DFT results

At the HSE06-D3(BJ)//r²SCAN+rVV10 level, the reaction SiH3Cl → SiH3* + Cl* on amorphous Al2O3 with 7.2×10¹⁴ OH/cm² (1.11 nm² cell) (remark: not checked against measurements; a product has no bond to the surface, and might desorb; one patch of a glass that a learned potential made; the slab has a lower form) shows a reaction energy from the separated reactants to the adsorbed products, with the surface annealed of -1.11 eV. At the r²SCAN+rVV10//rev-vdW-DF2 level, Al(C2H5)3Cl(a) → Al(C2H5)3(a) + Cl(a) on NiAl(110)-Al/Ni (remark: this method puts whole depositions too far uphill) shows an energy of reaction with all species adsorbed separately of -0.32 eV. According to optB88-vdW//rev-vdW-DF2, the surface step CH2C(O)CHC(CH2)O* + O* → CH2C(O)CHC(CH)O* + OH* on the (321) face of molybdenum (remark: not checked against measurements) has an energy of reaction with all species adsorbed separately of 0.12 eV. According to r²SCAN+rVV10, the reaction O-H* + O-Si(nPr)Cl2* → (O)2Si(nPr)Cl* + HCl (later ligand exchange; following O-H* + Si(nPr)Cl3 → O-Si(nPr)Cl2* + HCl; the grafted Si is bonded to one O of the surface) on amorphous SiO2 with 4.1 OH per nm² (1.45 nm² cell) (remark: not checked against measurements; one patch of a glass that a learned potential made) has a reaction energy ΔE_r to the isolated products of 0.58 eV, an E_rxn, adsorbed final state, no desorption of 0.27 eV and an energy of desorption of the gaseous product of 0.30 eV. According to rev-vdW-DF2, the surface step CHC* + O* → C2* + OH* on the (111) face of iridium (remark: not checked against measurements) has an energy of reaction with all species adsorbed separately of 0.95 eV. According to rev-vdW-DF2, ZnF2(a) → ZnF(a) + F(a) on the Ru(0001) facet (remark: this method puts whole depositions too far uphill) has an energy of reaction with all species adsorbed separately of -0.03 eV. At the PBE0-D3(BJ) on r²SCAN+rVV10 geometries level, the reaction Hf-O + HBr → Hf-Br + H-O of one molecule with one Hf-O bond in amorphous phase of HfO2 (at one 2.17 Å bond picked for a low transition state, with the attacked Hf bonded to 7 O, and the leaving O to 4 Hf at angles of 101°, 106° and 130° to the bond) (remark: the same calculation in r2SCAN+rVV10 missed its lab check on reaction energies; a learned potential made the glass; other bonds change too; the search is unsure in glasses with a metal; the molecule splits at another bond first; the attacked bond doesn't fully break) shows an energy of the product minus that of the free molecule plus the empty glass of 0.91 eV. According to r²SCAN+rVV10, the reaction HfCl4 → HfCl4* (between the inhibitors) at a full inhibitor layer of (dimethylamino)trimethylsilane (bound by SiMe3(NMe2) → SiC3H9* + C2H6N*; 1.3 per nm²) on clean C54-TiSi2(001) (1.57 nm² cell) (remark: not checked against measurements; the inhibitors move aside, over an unknown barrier; the slab has a lower form) has a reaction energy with the products still adsorbed, referenced to the separated reactants of -2.31 eV. According to HSE06-D3(BJ)//r²SCAN+rVV10, the etch step SOCl2(g) → Cl (on 1 Si) + SOCl (on 1 N), with the surface's N-Si parted (SOCl2 breaking its S-Cl bond) on bare β-Si3N4(10-10) (1.32 nm² cell) (remark: not checked against measurements) has an E_rxn (product minus isolated reactants) of -4.28 eV. At the r²SCAN+rVV10//rev-vdW-DF2 level, the reaction Ni(iPr-dad)* → Ni* + iPr-dad* on Ni/Si-terminated NiSi(111) (iPr-dad: 1,4-diisopropyl-1,4-diazabutadiene) (remark: this method puts whole depositions too far uphill; the surface itself rearranges) shows an energy of reaction with all species adsorbed separately of -0.65 eV. At the optB88-vdW//rev-vdW-DF2 level, the reaction cyclo[CCCHCHCH]* → CHCHCCCH* on Co/Si-terminated CoSi(100) precovered with 16.2 Si per nm² (1.17 nm² cell) (remark: not checked against measurements; the surface itself rearranges; the layer rearranges into a lower form than its reference; an adsorbed state may be short-lived; the layer is metastable) shows an energy of reaction with all species adsorbed separately of 1.06 eV. According to r²SCAN+rVV10//rev-vdW-DF2, the reaction C2H4* → CH2CH* + H* on N/Ti-terminated TiN(100) (remark: not checked against measurements) has an energy of reaction with all species adsorbed separately of 0.80 eV. At the rev-vdW-DF2//r²SCAN+rVV10 level, the reaction SiH2(NEt2)2 → SiH(NEt2)2* + H* (SiH2(NEt2)2 = bis(diethylamino)silane) on bare Cu(111) surface (1.48 nm² cell) (remark: not checked against measurements) shows a reaction energy from the separated reactants to the adsorbed products, with the surface annealed of -1.47 eV. According to optB88-vdW//rev-vdW-DF2, Al–Cl bond cleavage in Al(CH3CH(CH2)CH3)Cl2* yielding Al(CH3CH(CH2)CH3)Cl* and Cl* on the Al/Sc termination of Al3Sc(111) (remark: this method puts whole depositions too far uphill) has an energy of reaction with all species adsorbed separately of -0.18 eV. According to RPBE//rev-vdW-DF2, the reaction Si2H6* → 2 SiH3* on Rh(111) precovered with 6.0 Cl per nm² (1.01 nm² cell) (remark: not checked against measurements; it may split as it lands; a bond is so stretched that an adsorbate may be little more than its pieces; an adsorbed state may be short-lived) has an energy of reaction with all species adsorbed separately of -2.25 eV. According to rev-vdW-DF2, the surface reaction SiHF2* → SiF2* + H* on the Ni-terminated δ-Ni2Si(100) surface (axes b < a < c) (remark: not checked against measurements) has an energy of reaction with all species adsorbed separately of 0.31 eV. At the r²SCAN+rVV10 level, the reaction [C5H7O2]* + HfCl4 → Cl* + [C5H7O2]HfCl3* at a full inhibitor layer of acetylacetone (enol) (bound by Hacac + OH* → C5H7O2* + H2O; 2.8 per nm²) on Cu2O(100) with 5.6 bridging OH/nm² (model of native copper oxide) (1.43 nm² cell) (remark: not checked against measurements; a product has no bond to the surface, and might desorb; other bonds change too) shows a reaction energy with the products still adsorbed, referenced to the separated reactants of -1.12 eV. According to RPBE//r²SCAN+rVV10, the reaction GeH2(g) → GeH2* (addition to dangling bonds; the Ge atom bridges the two sites) at the two atoms of one dimer (bare Si and bare Si) on (2×1)-reconstructed Si(001) slab with the remaining surface sites capped by Cl atoms (2.36 nm² cell) (remark: not checked against measurements) has a relative energy of the product (non-interacting reactants taken as zero) of -2.43 eV. At the optB88-vdW//rev-vdW-DF2 level, the reaction SiI* → I* + Si* on Si-terminated hexagonal MoSi2(10-11) (remark: not checked against measurements; the surface itself rearranges) shows an energy of reaction with all species adsorbed separately of -0.33 eV.